r2SCAN gives Zn3Ir2Mg2 in No. 12 a unscreened plasma energy of free electrons of 4.97 eV, a least unscreened plasma energy over polarisations of 3.96 eV, a lowest plasmon of 15.85 eV, a plasmonic quality −ε1/ε2 at 633 nm of 0.48, a sunlight absorbed by an opaque piece of 36 % and a daylight through a 10 nm film of 28 %.
r²SCAN+U predicts that Mn4MgSi8O22 in No. 1 has a formation energy of -2.79 eV per atom.